formula & symmetry & system & functional & remark & result \\
\hline
BiF5 & I4/m & Zr on Bi's site & r2SCAN+rVV10 with HSE06 band edges & - & unpaired electrons (charge +1) 0.00; unpaired electrons (charge 0) 1; unpaired electrons (charge -1) 0.00 \\
hexagonal CaCuAs & P6$_{3}$/mmc & Co$_\text{Cu}$ defect & r2SCAN with HSE06 band edges & further charges may be stable & unpaired electrons (charge 0) 2; unpaired electrons (charge -1) 1 \\
monoclinic Cu$_{2}$ZnSiS$_{4}$ & Pc & V$_\text{Si}$ defect & r2SCAN with HSE06 band edges & further charges may be stable & unpaired electrons (charge +2) 0.00; unpaired electrons (charge -2) 2; unpaired electrons (charge -3) 1; unpaired electrons (charge -4) 0.00 \\
orthorhombic Sr$_{2}$MgBiSb & Cmc2$_{1}$ & Fe$_\text{Mg}$ defect & r2SCAN+rVV10 with HSE06 band edges & - & unpaired electrons (charge +1) 5; unpaired electrons (charge 0) 4; unpaired electrons (charge -1) 3 \\
cubic Zn$_{4}$B$_{6}$O$_{13}$ & I$\bar{4}$3m & Mn$_\text{Zn}$ defect & r2SCAN with HSE06 band edges & - & unpaired electrons (charge +2) 3; unpaired electrons (charge +1) 4; unpaired electrons (charge 0) 5 \\
trigonal ordered Mg$_{0.5}$Hg$_{0.5}$S & P3m1 & V$_\text{Mg}$ defect & r2SCAN with HSE06 band edges & further charges may be stable & unpaired electrons (charge +2) 0.00; unpaired electrons (charge -1) 1; unpaired electrons (charge -2) 0.00 \\
Mg2TiO4 & P4122 & Ti vacancy & r2SCAN with HSE06 band edges & further charges may be stable & unpaired electrons (charge -2) 2; unpaired electrons (charge -3) 1; unpaired electrons (charge -4) 0.00 \\
tetragonal La$_{2}$Ag$_{2}$O$_{2}$TeSe & P4mm & F$_\text{Se}$ defect & r2SCAN with HSE06 band edges & - & unpaired electrons (charge +1) 0.00; unpaired electrons (charge 0) 1; unpaired electrons (charge -1) 0.00 \\
cubic Mg$_{6}$SnO$_{8}$ & Fm$\bar{3}$m & Mg$_\text{Sn}$ defect & r2SCAN with HSE06 band edges & further charges may be stable; The perfect crystal gains by a distortion that a defect or a carrier set off in another calculation, so it is probably unstable at 0 K, and these numbers are for the undistorted form & unpaired electrons (charge -1) 1; unpaired electrons (charge -2) 0.00 \\
monoclinic Cu$_{2}$HgSiTeS$_{3}$ & Cm & N$_\text{S}$ defect, Wyckoff position 2a (0.89, 0, 0.73) & r2SCAN with HSE06 band edges & further charges may be stable & unpaired electrons (charge 0) 1; unpaired electrons (charge -1) 0.00 \\
skutterudite IrP3 & Im-3 & O on P's site & r2SCAN with HSE06 band edges & - & unpaired electrons (charge 0) 1; unpaired electrons (charge -1) 0.00 \\
YCuSe2 & P2/m & Fe on Cu's site & r2SCAN with HSE06 band edges & - & unpaired electrons (charge +2) 5; unpaired electrons (charge +1) 4; unpaired electrons (charge 0) 3 \\
trigonal Cu$_{2}$GaAlO$_{4}$ & P$\bar{3}$m1 & H$_\text{i}$ defect & r2SCAN with HSE06 band edges & - & unpaired electrons (charge +1) 0.00; unpaired electrons (charge 0) 1; unpaired electrons (charge -1) 0.00 \\
dolomite-type BaTi(BO$_{3}$)$_{2}$ & - & V$_\text{B}$ defect & r2SCAN with HSE06 band edges & The perfect crystal gains by a distortion that a defect or a carrier set off in another calculation, so it is probably unstable at 0 K, and these numbers are for the undistorted form & unpaired electrons (charge +2) 1; unpaired electrons (charge +1) 0.00; unpaired electrons (charge 0) 1; unpaired electrons (charge -1) 0.00; unpaired electrons (charge -3) 0.00 \\
hexagonal Ca$_{3}$SbBO$_{3}$ & P6$_{3}$/mmc & N$_\text{O}$ defect & r2SCAN with HSE06 band edges & further charges may be stable & unpaired electrons (charge 0) 1; unpaired electrons (charge -1) 0.00 \\
YAG (Y$_{3}$Al$_{5}$O$_{12}$) & - & La$_\text{Al}$ defect, Wyckoff position 16a (0, 0, 0) & r2SCAN with HSE06 band edges & further charges may be stable & unpaired electrons (charge +1) 1; unpaired electrons (charge 0) 0.00 \\
fluoborite (Mg$_{3}$(BO$_{3}$)F$_{3}$) & - & O$_\text{F}$ defect & r2SCAN with HSE06 band edges & further charges may be stable & unpaired electrons (charge 0) 1; unpaired electrons (charge -1) 0.00 \\
SrCuScSe2S & Cmcm & Se vacancy & r2SCAN with HSE06 band edges & further charges may be stable & unpaired electrons (charge +2) 0.00; unpaired electrons (charge +1) 1; unpaired electrons (charge 0) 0.00 \\
KSi2P3 & C2/c & K vacancy, site 8f at 0.08 0.19 0.07 & r2SCAN with HSE06 band edges & further charges may be stable & unpaired electrons (charge 0) 1; unpaired electrons (charge -1) 0.00 \\
triclinic C$_{12}$H$_{10}$Cl$_{2}$CsN$_{2}$O$_{4}$ & P$\bar{1}$ & V$_\text{H}$ defect, 2i site at (0.12, 0.62, 0.37) & r2SCAN+rVV10 with HSE06 band edges & - & unpaired electrons (charge +1) 0.00; unpaired electrons (charge 0) 1 \\
rhombohedral Na$_{4}$HgP$_{2}$ & R$\bar{3}$m & V$_\text{Hg}$ defect & r2SCAN+rVV10 with HSE06 band edges & - & unpaired electrons (charge +1) 1; unpaired electrons (charge 0) 0.00; unpaired electrons (charge -1) 1; unpaired electrons (charge -2) 0.00 \\
zinc blende BeSe & F$\bar{4}$3m & V$_\text{Se}$ defect & r2SCAN with HSE06 band edges & - & unpaired electrons (charge +2) 0.00; unpaired electrons (charge +1) 1; unpaired electrons (charge 0) 0.00 \\
orthorhombic La$_{3}$NbO$_{4}$Se$_{2}$F$_{2}$ & Pnma & V$_\text{O}$ defect, multiplicity 4, Wyckoff letter c, fractional position 0.28, 0.25, 0.4 & r2SCAN with HSE06 band edges & further charges may be stable; By its imaginary polar vibration the perfect crystal would distort at 0 K, and these numbers are for the undistorted form & unpaired electrons (charge +2) 0.00; unpaired electrons (charge +1) 1; unpaired electrons (charge 0) 0.00 \\
powellite (CaMoO$_{4}$) & - & N$_\text{O}$ defect & r2SCAN with HSE06 band edges & further charges may be stable & unpaired electrons (charge +3) 0.00; unpaired electrons (charge +1) 0.00; unpaired electrons (charge 0) 1; unpaired electrons (charge -1) 0.00 \\
tetragonal Mg$_{2}$SnSiP$_{4}$ & I$\bar{4}$ & V$_\text{Mg}$ defect, multiplicity 2, Wyckoff letter c, fractional position 0, 0.5, 0.25 & r2SCAN with HSE06 band edges & further charges may be stable & unpaired electrons (charge +4) 0.00; unpaired electrons (charge +3) 1; unpaired electrons (charge +2) 0.00; unpaired electrons (charge -1) 1; unpaired electrons (charge -2) 0.00 \\
cubic Sr$_{2}$AlNbO$_{6}$ & Fm$\bar{3}$m & Li$_\text{Sr}$ defect & r2SCAN with HSE06 band edges & - & unpaired electrons (charge +1) 0.00; unpaired electrons (charge 0) 1; unpaired electrons (charge -1) 0.00 \\
1:2 ordered perovskite Ba$_{3}$MgTa$_{2}$O$_{9}$ & - & Ti$_\text{Ta}$ defect & r2SCAN with HSE06 band edges & - & unpaired electrons (charge +1) 0.00; unpaired electrons (charge 0) 1; unpaired electrons (charge -1) 0.00 \\
Al4C2SeS & I-4 & Se vacancy & r2SCAN with HSE06 band edges & further charges may be stable & unpaired electrons (charge +2) 0.00; unpaired electrons (charge +1) 1; unpaired electrons (charge 0) 0.00 \\
M'-YTaO$_{4}$ & P2/c & Zr$_\text{Y}$ defect & r2SCAN with HSE06 band edges & - & unpaired electrons (charge +1) 0.00; unpaired electrons (charge 0) 1; unpaired electrons (charge -1) 0.00 \\
trigonal CsK$_{2}$Ho(PO$_{4}$)$_{2}$ & P$\bar{3}$m1 & V$_\text{K}$ defect & r2SCAN with HSE06 band edges & further charges may be stable & unpaired electrons (charge 0) 1; unpaired electrons (charge -1) 0.00 \\
rhombohedral ordered ZnTe$_{0.5}$Se$_{0.5}$ & R3m & Se$_\text{Zn}$ defect, Wyckoff position 3a (0, 0, 0) & r2SCAN+rVV10 with HSE06 band edges & - & unpaired electrons (charge +2) 0.00; unpaired electrons (charge +1) 1; unpaired electrons (charge 0) 0.00; unpaired electrons (charge -2) 0.00 \\
ScNbO4 & Pnc2 & Nb on Sc's site & r2SCAN with HSE06 band edges & - & unpaired electrons (charge +2) 0.00; unpaired electrons (charge +1) 1; unpaired electrons (charge 0) 2; unpaired electrons (charge -1) 1; unpaired electrons (charge -2) 0.00 \\